Simulation summary

CrNaO4 (Cmcm)
functional: r2SCAN
net magnetic moment: 0.17 μB/atom

Al12Fe17Si11 (P4/mmm)
functional: r2SCAN
formation energy: -0.23 eV/atom

RbBrCl2 (R-3m)
functional: r2SCAN
net magnetic moment: 0.00 μB/atom

Ca6Ti6GeF40 (P-1)
functional: r2SCAN+U
density: 2.62 g/cm³
energy above competing phases: 27 meV/atom

Cd3PI3 (Pm)
functional: r2SCAN
density: 4.84 g/cm³
energy above competing phases: -17 meV/atom
cohesive energy: 2.03 eV/atom

Cs2Te (Fm-3m)
functional: PBE
net magnetic moment: 0.00 μB/atom

Fe4Th3Si4 (I4/mmm), spin-restricted
functional: r2SCAN
calculated band gap: 0.00 eV

alpha-silver aluminum oxide
functional: r2SCAN+rVV10
calculated least direct gap: 3.33 eV

Mo2VRbO8 (P-3m1)
functional: r2SCAN
formation energy: -2.30 eV/atom

Sr2BC3N3 (Cm)
functional: HSE06
formation energy: -0.27 eV/atom

VFeCoO4 (Cm)
functional: r2SCAN
volume: 10.4 Å³/atom

CdP8Te (P2)
functional: r2SCAN
formation energy: -0.09 eV/atom

Ti2Zr2O7 (P-1)
functional: r2SCAN
net magnetic moment: 0.00 μB/atom

Rh7Sc8 (Pm-3m)
functional: r2SCAN
density: 6.81 g/cm³
energy above competing phases: 42 meV/atom
cohesive energy: 5.65 eV/atom
states at Fermi level: 0.60 per eV per atom

KHF2 (potassium hydrogen fluoride) (C2)
functional: r2SCAN
density: 2.42 g/cm³
energy above competing phases: 9 meV/atom
cohesive energy: 3.65 eV/atom
lab value: KHF2 (tetragonal, I4/mcm): density 2.37 g/cm³ (298 K)

IrNiSr2O6 (R-3)
functional: r2SCAN
net magnetic moment: 0.00 μB/atom